Simulation summary

[EV93] BaCuAsS4 [I-4] (remark: doubtful): mean high-frequency relative permittivity = 6.150, n∞ (orientational average) = 2.480
[GGA-PBEsol] In2HfSiO7 [Cm]: mean high-frequency relative permittivity = 3.748, n∞ (orientational average) = 1.936
[GGA-PBEsol] H8N2ClF [F-43m]: mean high-frequency relative permittivity = 2.734, n∞ (orientational average) = 1.653, refractive index difference ne − no = 0.000
[GAM] KSrBi intermetallic [P63/mmc] (remark: doubtful): mean high-frequency relative permittivity = 27.00, n∞ (orientational average) = 5.196
[GGA-PBEsol] FrLiHgS2 [I-4m2] (remark: doubtful): mean high-frequency relative permittivity = 5.990, n∞ (orientational average) = 2.447
[EV93] cesium rubidium magnesium bromide (CsRb2MgBr5) [Immm]: mean high-frequency relative permittivity = 2.619, n∞ (orientational average) = 1.618
[GGA-PBEsol] SrCaTa2N2O4 [Pm]: mean high-frequency relative permittivity = 6.643, n∞ (orientational average) = 2.578
[GGA-PBEsol] beryllium silver chloride (BeAg2Cl4) [I-42m]: mean high-frequency relative permittivity = 3.305, n∞ (orientational average) = 1.818, refractive index difference ne − no = -0.025